Computed values

At the a collision-limit estimate on PBE0-D3(BJ) level, the gas-phase reaction SnCl3(OSiH3) → SnCl2(OSiH3) + Cl (remark: not checked against measurements) shows a log10 of an upper bound on the high-pressure rate constant in s⁻¹ (200 °C) of -20.9, a log10 of an upper bound on the high-pressure rate constant in s⁻¹ (300 °C) of -14.3 and a log10 of an upper bound on the high-pressure rate constant in s⁻¹ (400 °C) of -9.6.

At the LDA level, 3R-stacked bilayer WSe₂ (AbA BcB) (compressive normal stress of 4 GPa across the layers, letters run bottom to top, capital letters denote anions) (remark: not checked against measurements) shows a valence band maximum relative to the vacuum above of -4.979 eV and a conduction band minimum relative to the vacuum above of -3.978 eV.

According to optB88-vdW//rev-vdW-DF2, atomic cobalt adsorbed as a layer on Al/Co-terminated CoAl(110) (slab area 0.91 × 10⁻¹⁴ cm² per cell) (remark: not checked against measurements; lies above a mixture of thinner and denser layers in rev-vdW-DF2) has a mean formation energy per adsorbate (4.4 per nm², against Co(s)) of 0.83 eV, a mean formation energy per adsorbate (8.8 per nm², against Co(s)) of 0.60 eV, a mean formation energy per adsorbate (11.0 per nm², against Co(s)) of 0.55 eV, a mean formation energy per adsorbate (13.2 per nm², against Co(s)) of 0.46 eV and a mean formation energy per adsorbate (15.4 per nm², against Co(s)) of 0.38 eV.

At the PBEsol at r²SCAN's lattice level, a complex of a Pt substitutional and a F interstitial defect in diamond cubic Si (charge -1, C1 but nearly Cs symmetry, local vibrational mode: the only one found about its light atoms, mainly a stretch of Si-F) (remark: further local modes may be missing) shows a harmonic wavenumber (64-site cell, one k-point) of 709 cm-1.

According to ωB97X-D3(BJ), the metathesis reaction MoF₆ + SiH(CH₃)₃ → MoHF₅ + SiF(CH₃)₃ in the gas phase has a Mo-H distance (new bond in the first product) of 1.65 Å, a Mo-H Mayer bond order (new bond in the first product) of 0.92, a Hirshfeld charge on the Mo in the first product of 1.06 e, a Si-F distance (new bond in the second product) of 1.62 Å, a Si-F Mayer bond order (new bond in the second product) of 1.07 and a Hirshfeld charge on the Si in the second product of 0.45 e.

At the r²SCAN+rVV10//rev-vdW-DF2 level, the aluminum acetylacetonate species Al(acac)(CH₃) on Rh(111) (acac: acetylacetonate) (remark: the same calculation in rev-vdW-DF2 missed its lab check; the slab's lower magnetic state isn't used) shows a formation energy (against Al(s), CH4(g), H2O(g) and H2(g)) of 1.93 eV.

According to HSE06-D3(BJ)//r²SCAN+rVV10, the reaction Co* + 2 Cl* + CH4(g) → CoCl(CH3)(g) + HCl(g) at the added Co atom (originally bonded to 4 Cl) on CoCl₂(101̄4) with one added CoCl₂ unit (periodic surface cell, 1.49 nm² in area) (remark: r2SCAN+rVV10 missed its lab check on which materials etch) has an overall reaction energy per atom removed of 3.34 eV.

At the transition-state theory with Eckart tunneling on CCSD(T)//ωB97X-D3(BJ) level, the protonolysis reaction SiH₂Cl₂(g) + HN(CH₃)₂(g) → SiH₂ClN(CH₃)₂(g) + HCl(g) (remark: the same calculation in ωB97M-V missed its lab check on rates) shows a log10 of the rate constant in cm³ molecule⁻¹ s⁻¹ (100 °C, high-pressure limit) of -15.5, a log10 of the rate constant in cm³ molecule⁻¹ s⁻¹ (200 °C, high-pressure limit) of -15.3, a log10 of the rate constant in cm³ molecule⁻¹ s⁻¹ (300 °C, high-pressure limit) of -15.1 and a log10 of the rate constant in cm³ molecule⁻¹ s⁻¹ (400 °C, high-pressure limit) of -15.0.

At the rev-vdW-DF2 level, CH₂CCH₂_ads on cobalt (0001) (remark: the program warned about an electronic state) shows a shortest bond from adsorbate C to surface Co of 1.91 Å, a longest C-H bond length within the adsorbate of 1.13 Å and a longest C-C bond length within the adsorbate of 1.45 Å.

At the HSE06 on r²SCAN+rVV10 geometries level, a 180° wall with an (010) wall plane in the polar o-phase (Pca2_1) of HfO₂ (ε_biaxial = +2% in the plane perpendicular to the polar axis, tetragonal pattern preserved, polar layers in register) (remark: not checked against measurements) shows a wall energy of 191.9 mJ/m² and a barrier for the whole wall to move one step (with oxygen staying in its cation tetrahedron) of 160.6 mJ/m².

According to transition-state theory on rev-vdW-DF2//r²SCAN+rVV10, the reaction Hf(NO3)4 → HfN4O12* (with its ring open) at a full inhibitor layer of aniline (bound by aniline → C6H6N* + ½ H2; 2.0 per nm²), less one molecule per cell, on bare W(110) (1.48 nm² cell, gas at 10 Pa) (remark: not checked against measurements; an upper limit; with estimated vibrations) has a log10 of the reaction probability per collision (250 °C) of 0.0.

At the HSE06 on r²SCAN geometries level, a Ga atom (bonded to 4 O; 3.67 Å from the defect) at interstitial H (charge +1; as a hydroxyl; nearest metals In at 2.7 Å, In at 2.7 Å, Ga at 2.8 Å, In at 2.8 Å and In at 2.9 Å) in non-crystalline In-Ga oxide of metal composition In:Ga = 1:1 (remark: such values missed their lab check; a learned potential made the glass; includes a lasting rearrangement of the glass) shows a quadrupole coupling C_Q of ⁷¹Ga of -12.5 MHz.

According to LAK on r²SCAN geometries, a Ga atom (bonded to 4 O; 2.25 Å from the defect) at an O vacancy holding two H (charge +2; as one H on metal and a hydroxyl; the missing O was bonded to 3 Ga; nearest metals Ga at 1.8 Å, Ga at 1.9 Å, Ga at 2.2 Å, Ga at 2.8 Å and Ga at 2.9 Å) in Ga₂O₃ in the amorphous state (remark: such values missed their lab check; a learned potential made the glass) has a quadrupole coupling C_Q of ⁷¹Ga of 14.0 MHz.

According to LDA, Al-doped tetragonal (P42/nmc) HfO₂ with Al on 12.5% of cation sites and compensating vacancies on 3.12% of O sites (polar-phase (111) in-plane lattice, ε∥ = +2%, this phase in its lowest-energy epitaxial orientation, single quasirandom Hf₂₈Al₄O₆₂ supercell) (remark: not checked against measurements; the tetragonal cell is distorted, and is tetragonal only on average) has a mean optical permittivity of 4.83.

According to ωB97M-V//r²SCAN+rVV10, the reaction N-H* + Mo(NtBu)2(NMe2)2 → N-Mo(NtBu)2(NMe2)* + HNMe2 (Mo(NtBu)2(NMe2)2 = bis(tert-butylimido)bis(dimethylamido)molybdenum) on AlN(0001), with NH2 on three in four of the top Al atoms and NH3 on the rest (1.00 nm² cell) (remark: r2SCAN+rVV10 missed its lab check on barriers; a lower path may exist; the polar slab has an unscreened field) has a transition-state energy (relative to the separated reactants) of 0.17 eV.

At the LDA level, P21/c Hf₀.₅Zr₀.₅O₂ with N substituting on 3.12% of anion sites, charge-balanced by O vacancies at 1.56% site concentration (fully relaxed, single Hf₁₆Zr₁₆O₆₁N₂ SQS) (remark: not checked against measurements) shows a calculated band gap (counting any defect levels) of 3.54 eV.

According to ωB97M-V//ωB97X-D3(BJ), gaseous HfClBr (name: bromochlorohafnium) (remark: spin-contaminated) has a ground-state spin multiplicity of 1.

According to HSE06 on r²SCAN geometries, an O atom (bonded to 3 In and 1 Zn; 3.41 Å from the defect) at interstitial H (charge +1; as a hydroxyl; nearest metals In at 2.6 Å, In at 2.6 Å, In at 2.7 Å, In at 3.1 Å and In at 3.3 Å) in amorphous InGaZnO_x (In/Ga/Zn molar ratio 3/1/2) (remark: such values missed their lab check; a learned potential made the glass) has a quadrupole coupling C_Q of ¹⁷O of 4.29 MHz.

According to RPBE at r²SCAN's lattice, a complex of a substitutional C impurity at the O site and a substitutional C impurity at the O site in monoclinic ZrO₂ (space group P2₁/c, monoclinic) (charge state 0, on 4-fold and 3-fold coordinated O sites, C1 symmetry) has a bond length C-C (at the defect) of 1.380 Å.

At the B2GP-PLYP-D3(BJ)//ωB97X-D3(BJ) level, gaseous Co(SiH3)(CO)4 (name: tetracarbonyl(silyl)cobalt) (remark: not checked against measurements; the double hybrid and the other functionals disagree; spin-contaminated) shows a vertical ionization energy of 10.37 eV, an adiabatic ionization energy of 10.02 eV, a vertical electron affinity of -1.63 eV, an adiabatic electron affinity of -0.70 eV and an anion vertical detachment energy of 0.61 eV.

According to optB88-vdW//rev-vdW-DF2, Ti(CH3NCH2)(N(CH3)2) adsorbed on Al-terminated Al3Ti(110) (remark: the same calculation in rev-vdW-DF2 missed its lab check; the program warned about an electronic state) has a formation energy (against Ti(s), CH4(g), NH3(g) and H2(g)) of 1.45 eV.

At the r²SCAN on r²SCAN+rVV10 geometries level, a surface Sn atom (bonded to F and 5 O; 1.9 Å below the surface's top heavy atom; one of 6 alike) of fluorinated rutile SnO2(110), with 4.7 terminal F and 4.7 bridging F per nm² shows a Bader charge of Sn (ground state) of 2.61 e and a Bader charge of Sn (with the core hole, counting its charge) of 2.95 e.

According to rev-vdW-DF2//r²SCAN+rVV10, the reaction H2O(g) → O(surface) + H2(g) on RuAl(110) slab, initially bare, with O surface coverage of 23.9 atoms per square nanometre (periodic surface cell, 1.00 nm² in area) (remark: r2SCAN+rVV10 missed its lab check; a rebuilt layer, which a real surface needn't reach; r2SCAN+rVV10's magnetism here may be an artefact) has a mean reaction energy (from zero up to this coverage) of -1.37 eV.

At the ωB97M-V//ωB97X-D3(BJ) level, the gas-phase dissociation ZnMe(O2CH) → Zn(O2CH) + CH3 (remark: not checked against measurements) shows a bond dissociation energy at 0 K of 3.16 eV.

According to r2SCAN, interstitial H near the interface of amorphous Al2O3 on amorphous In3GaZn2O8 (0.5 Å into the amorphous In3GaZn2O8 from interface 1, bonded to 1 O at charge +1, bonded to 1 Ga + 1 Zn at charge -1) (remark: one site in one model; shallow levels aren't counted) has a stable charge across the gap of amorphous In3GaZn2O8 of 1 e.

According to r²SCAN+rVV10, a free-standing (101) film of 7 cation layers cut from rutile (P42/mnm) TiO2 (bare) (remark: this method missed its lab check) has a change from the bulk in the spacing between cation layers 1 and 2 (counted from the surface, mean of both faces) of -5.1 %, a change from the bulk in the spacing between cation layers 2 and 3 (counted from the surface, mean of both faces) of 2.8 % and a change from the bulk in the spacing between cation layers 3 and 4 (counted from the surface, mean of both faces) of -0.9 %.

At the r²SCAN on HSE06 geometries level, an indium–oxygen divacancy in bixbyite In₂O₃ (space group Ia3̄, cubic) (charge 0, spin 1/2, on the In site with 6 O at a mean 2.19 Å, about C1 symmetry, nucleus: O with 3 In at 2.17 to 2.28 Å, with the most spin) (remark: this charge is never the stable one; in a test radical the isotropic part was over 25% off the all-electron value) shows an isotropic ¹⁷O hyperfine coupling a of -97.2 MHz and an axial ¹⁷O hyperfine coupling b (A∥ = a + 2b) of -119 MHz.

At the HSE06 on r²SCAN geometries level, an O atom (bonded to 2 In, 1 Ga and 1 Zn; 3.39 Å from the defect) at interstitial H (charge -1; as H on metal; nearest metals Ga at 1.6 Å, Ga at 2.1 Å, Ga at 3.1 Å, In at 3.2 Å and In at 3.2 Å) in amorphous InGaZnO_x (In/Ga/Zn molar ratio 3/1/1) (remark: such values missed their lab check; a learned potential made the glass; usually not the lowest form at this charge) shows a quadrupole coupling C_Q of ¹⁷O of 2.15 MHz.

At the ωB97M-V/SMD//B3LYP-D4 with no outer waters level, the [Mn(NH₃)(OH)(H₂O)₄]²⁺ complex in water (high-spin octahedral, S = 2) shows a Wiberg bond order from Mn to ammonia of 0.39, a Wiberg bond order from Mn to hydroxide of 0.76, a lowest Wiberg bond order from Mn to water of 0.16 and a highest Wiberg bond order from Mn to water of 0.25.

According to PBE0-D3(BJ)//ωB97X-D3(BJ), the protonolysis reaction ZrCl₄(g) + N₂H₄(g) → Zr(NH₂NH)Cl₃(g) + HCl(g) (remark: the same calculation in ωB97M-V missed its lab check on activation energies; the saddle lies below the separated products) has an activation enthalpy at 298 K (from separated reactants, singlet path) of 16.3 kJ/mol.

According to HSE06 on r²SCAN geometries, an O atom (bonded to 1 In and 3 Zn at 1.93 to 2.19 Å) in amorphous InGaZnO4 of low density (4.75 g/cm³) (defect-free, quenched sample 3) (remark: such values missed their lab check; a learned potential made the glass) has a quadrupole coupling C_Q of ¹⁷O of -2.85 MHz.

According to r²SCAN ΔSCF on r²SCAN+rVV10 geometries, a surface Mo atom (bonded to H and 10 Mo, and to Si of the adsorbate; level with the adsorbate-free surface's top heavy atom; one of 4 alike) beside intact adsorbed Si2H6 on bare Mo(110) (coverage 0.89 per nm²) (remark: its lab check passed, but had no case like this; partly dissociated, with a bond stretched by over 18%; at best metastable, as a reacted form is lower) has a core-level Mo 3d5/2 binding energy (from the Fermi level, calibrated to one measured line) of 227.63 eV, a core-level Mo 3d5/2 binding-energy shift (relative to the substrate's own line) of -0.26 eV, an initial-state part of the Mo 3d5/2 shift (relative to the substrate's own line) of -0.18 eV and a final-state (screening) part of the Mo 3d5/2 shift (relative to the substrate's own line) of -0.08 eV.